Calculated properties

Calculations on a P vacancy near the interface of Al2O3 on In-terminated InP(001) (4.9 Å into the InP from interface 2, the lower cation-terminated (001) face of InP against Al2O3, at a site bonded to 4 In) with DFT-HSE06 (remark: one site in one model; a metastable level; this method missed its lab check; includes rebonding) yield a defect transition level above the valence band of InP for charge 0 → -1, without lattice relaxation after the transition of 1.48 eV, a reorganisation energy released in charge state -1 after vertical charge transition from 0 of 0.52 eV, a defect transition level above the valence band of InP for charge -1 → 0, without lattice relaxation after the transition of 0.43 eV, a reorganisation energy released in charge state 0 after vertical charge transition from -1 of 0.52 eV and a configuration coordinate displacement ΔQ for the 0/-1 transition of 13.1 amu^½ Å. With DD-r2SCAN, we obtain for the (As_P–V_P) defect complex in InP (indium phosphide) (in the lowest form on its migration path) (remark: a rival form or path lies close; the same calculation in r2SCAN missed its lab check) a lowest principal value of the force dipole tensor at defect charge q = -1, Fermi level at the top of the valence band (positive when it dilates the crystal) of -12.9 eV, an intermediate principal component of the defect elastic dipole in charge state -1, Fermi energy at the valence-band maximum, positive for a defect that expands the host of -12.9 eV and an elastic dipole tensor, max. principal value (q = -1, E_F at VBM, > 0 for expansion) of -1.1 eV. Calculations on Si-H bond oxidation by CH3CO3H with HF in aqueous solution, SiH(GeH3)2-H cluster model of SiGe (3 further explicit waters, etchant at 1 mol/L, its parts already together, one-step oxidation) with LC-ωPBE-D3(BJ)/SMD//B3LYP-D4 (remark: this method missed its lab check) yield a ΔG‡(25 °C, largest rise from reactants or any earlier minimum) of 158.1 kJ/mol and a per-bond log10 TST rate (rate in s⁻¹) for 1 M preassociated etchant at T = 25 °C of -14.9. Calculations on wurtzite GaN with Mg on 12.5% of the cation sites and W on 4.17% of the cation sites (stress-free, one quasi-random Ga40Mg6W2N48 cell, uniform polarization reversal through the layered hexagonal structure) with DFT (LDA) (remark: not checked against measurements) yield a ferroelectric switching barrier of 324.0 meV per formula unit, an energy of the polarization-reversed state with respect to the starting state, for a fixed dopant arrangement of 5.7 meV per formula unit and a half the switched polarization along c of 132.0 μC/cm2.